First-principles data

[r²SCAN] Sc3AlO (Pm-3m): enthalpy of formation = -1.56 eV per atom
[r²SCAN] Hf5Al3N (P63/mcm, #193), (11-22) facet: E_surf = 1.97 J m⁻²